First-principles data

Task: estimate the DFT-r2SCAN result for Co3CrS4 (space group Cm).
Answer: cohesive energy per atom 4.21 eV per atom and crystallographic density D<sub>x</sub> 4.08 g/cm3

Task: estimate the DFT-r2SCAN result for V<sub>3</sub>Sr<sub>5</sub>O<sub>12</sub>Br (space group P6<sub>3</sub>/m, No. 176) (absolute temperature 300 K).
Answer: 4ph percentage of the scattering rate of heat-carrying modes 14 and wave-like tunneling share of κ<sub>L</sub> in percent 47

Q: What does DFT-r2SCAN give for Ag<sub>2</sub>La<sub>13</sub> (space group P-1, No. 2)?
A: The V<sub>zz</sub>(Ag) is 2.49 ×10²¹ V/m² and the (V<sub>xx</sub> − V<sub>yy</sub>)/V<sub>zz</sub> at the Ag site is 0.61.

Task: estimate the r2SCAN+rVV10 with HSE06 band edges result for a Pm<sub>Ni</sub> center in Ni<sub>3</sub>Cs<sub>2</sub>S<sub>4</sub> (space group P6<sub>3</sub>/mmc, No. 194) (remark: 4f levels left out).
Answer: (0/1-) CTL below the CBM 0.22 eV

Q: What does r2SCAN with HSE06 band edges give for an O<sub>i</sub> center in Zn<sub>3</sub>O<sub>9</sub>S<sub>2</sub> (space group P2<sub>1</sub>/m, No. 11) (in the growth environment that most promotes this defect)?
A: The charge-state +2 formation energy (E<sub>F</sub> at the VB maximum) is 1.61 eV.

Q: What does r2SCAN with spin–orbit coupling give for holes in Ge2Sb2Se5 (space group P-3m1) (remark: The undoped crystal's own electrons and holes change the coefficient by 10 μV/K or more up to 10²⁰ per cm³ at 300 K, up to 10²⁰ at 600 K and up to 10²⁰ at 900 K, and the second set's often at heavier doping and lower temperature too. Those values, of which some even have their sign reversed, hang on the overlap, and on giving electrons and holes the same relaxation time. r2SCAN can close a real gap. HSE06 gives these bands no gap)?
A: The highest power factor normalised by the relaxation time at 900 K is 5.6 ×10¹⁰ W/(m K² s).

Q: What does DFT-HSE06 give for Bi on Ta's site in amorphous Ta2O5 (remark: this method missed its lab check; a learned potential made the glass)?
A: The standard deviation of the site distribution of vertical levels for the -1 to 0 transition, referenced to the valence band top is 0.22 eV.

Q: What does r2SCAN with HSE06 band edges give for an O<sub>i</sub> center in W<sub>2</sub>Ba<sub>3</sub>O<sub>9</sub> (space group R-3c, No. 167) (remark: further charges may be stable)?
A: The zero-phonon line for hole capture in charge state -2 is 2.93 eV, the Franck–Condon shift for hole capture at charge -2 is 1.61 eV, the mean energy of the phonons coupled to hole capture by a centre of charge -2 is 33 meV, the Huang–Rhys factor (lower bound) for hole capture in the -2 charge state is 48.4, the classical nonradiative hole-trapping barrier (defect charge -2 before capture) is 0.27 eV and the photoluminescence peak energy for radiative recombination of a valence-band hole with the defect in charge state -2 is 1.32 eV.

Q: What does HSE06 with spin–orbit coupling give for Bi2Se2S (space group R-3m)?
A: The intrinsic S<sub>aa</sub>(900 K) is -74 μV/K.

Task: estimate the r2SCAN with spin–orbit coupling result for holes in Rb6Si2O7 (space group P21/c) (remark: The holes are so heavy that they may hop rather than move in bands, which the calculation assumes).
Answer: highest power factor normalised by the relaxation time at 600 K 6.2 ×10¹⁰ W/(m K² s) and highest power factor normalised by the relaxation time at 900 K 5.2 ×10¹⁰ W/(m K² s)

Task: estimate the r2SCAN+U result for RbUS<sub>2</sub>O<sub>8</sub> (space group P6<sub>3</sub>/mmc, No. 194).
Answer: unsigned quadrupole coupling constant (QCC) of S 0.861 MHz and highest S NQR frequency 0.431 MHz

Task: estimate the r2SCAN+rVV10 with HSE06 band edges result for HfZrO<sub>4</sub> (10-2) [P2<sub>1</sub>] [ferroelectric hafnia (210)]/Bi<sub>2</sub>SiO<sub>5</sub> (100) [Cmc2<sub>1</sub>] (remark: this method missed its lab check).
Answer: conduction band offset ΔE<sub>c</sub> (positive if lower in Bi<sub>2</sub>SiO<sub>5</sub>) 1.84 eV

Task: estimate the r2SCAN+rVV10 result for Ga<sub>5</sub>P<sub>3</sub>Te<sub>3</sub> (space group Pmm2, No. 25).
Answer: rms atomic displacement of gallium per Cartesian direction at 298 K 0.096 Å, rms atomic displacement of phosphorus per Cartesian direction at 298 K 0.087 Å and rms atomic displacement of tellurium per Cartesian direction at 298 K 0.104 Å

Task: estimate the DFT-r2SCAN result for iridium-193 Mössbauer spectra of Ir<sub>4</sub>Ru<sub>5</sub>Nb<sub>4</sub> (space group I4/m, No. 87).
Answer: Ir quadrupole splitting -0.21 mm/s, V<sub>zz</sub>(Ir) -1.33 ×10²¹ V/m² and (V<sub>xx</sub> − V<sub>yy</sub>)/V<sub>zz</sub> at the Ir site 0.48

Q: What does r2SCAN+rVV10 with HSE06 band edges give for the IrTe<sub>2</sub>–monolayer MoS<sub>2</sub> interface (remark: this method failed a lab check: a barrier's change between two contacts, against spectra)?
A: The Schottky barrier Φ<sub>n</sub> is 0.734 eV and the Schottky barrier Φ<sub>p</sub> is 1.343 eV.

Q: What does DFT-r2SCAN give for LaZrIr2Zn (space group I-4m2)?
A: The V<sub>zz</sub>(Ir) is -24.0 ×10²¹ V/m², the (V<sub>xx</sub> − V<sub>yy</sub>)/V<sub>zz</sub> at the Ir site is 0.58, the unsigned quadrupole coupling constant (QCC) of Ir is 474 MHz and the highest Ir NQR frequency is 250 MHz.

Task: estimate the r2SCAN with spin–orbit coupling result for CB electrons in CuLaSi (space group P6<sub>3</sub>/mmc, No. 194) (remark: The undoped crystal's own electrons and holes change the coefficient by 10 μV/K or more up to 10²¹ per cm³ at 300 K, up to 10²¹ at 600 K and up to 10²¹ at 900 K, and the second set's often at heavier doping and lower temperature too. Those values hang on the overlap, and on giving electrons and holes the same relaxation time. r2SCAN can close a real gap. HSE06 gives these bands no gap).
Answer: Seebeck coefficient at 600 K and a carrier concentration of 1e+18 cm⁻³ -15 μV/K and Seebeck coefficient at 600 K and a carrier concentration of 1e+19 cm⁻³ -15 μV/K

Q: What does DFT-HSE06 give for interstitial Ga in luzonite Ga3AlAs4 (space group P-43m)?
A: The (3+/1+) CTL above the VBM is 0.34 eV and the (3+/1+) CTL below the CBM is 1.32 eV.

Q: What does r2SCAN with spin–orbit coupling give for V4MnAl (space group C2/m)?
A: The Mn orbital moment for magnetization along [0.21 0 1] is 0.011 μ_B and the Mn orbital moment for magnetization along the b axis is 0.013 μ_B.

Q: What does r2SCAN+rVV10 give for RhAuTe<sub>4</sub> (space group C2/m, No. 12)?
A: The V<sub>zz</sub>(Au) is -24.4 ×10²¹ V/m², the (V<sub>xx</sub> − V<sub>yy</sub>)/V<sub>zz</sub> at the Au site is 0.06, the unsigned quadrupole coupling constant (QCC) of Au is 323 MHz and the highest Au NQR frequency is 162 MHz.

Q: What does r2SCAN with spin–orbit coupling give for MnRhAs (space group P4/nmm)?
A: The manganese orbital moment m<sub>orb</sub> for S ∥ c is 0.024 μ_B, the orbital moment per Mn atom (M ∥ a) is 0.015 μ_B and the orbital moment per Rh atom (M ∥ a) is 0.018 μ_B.

Q: What does DFT-r2SCAN give for AuRu<sub>2</sub>Nb<sub>3</sub> (space group P4/mmm, No. 123)?
A: The V<sub>zz</sub>(Au) is -10.7 ×10²¹ V/m² and the (V<sub>xx</sub> − V<sub>yy</sub>)/V<sub>zz</sub> at the Au site is 0.00.

Q: What does DFT-r2SCAN give for HgAcIO<sub>6</sub> (space group P312, No. 149)?
A: The V<sub>zz</sub>(Hg) is 18.7 ×10²¹ V/m², the (V<sub>xx</sub> − V<sub>yy</sub>)/V<sub>zz</sub> at the Hg site is 0.00, the unsigned quadrupole coupling constant (QCC) of Hg is 175 MHz and the highest Hg NQR frequency is 87.5 MHz.

Task: estimate the r2SCAN+rVV10 result for SrPtSb (space group P63/mmc).
Answer: V<sub>zz</sub>(Pt) 22.5 ×10²¹ V/m² and (V<sub>xx</sub> − V<sub>yy</sub>)/V<sub>zz</sub> at the Pt site 0.00